Simulation summary

Compound & Symmetry & Method & Remark & Alloy formation enthalpy from the Pnma parent compounds BiPTe and BiPS [meV per atom] \\
\hline
Bi2P2TeS & Pmn21 & r2SCAN & doubtful: it includes the strain energy of another functional's geometry & 17.53 \\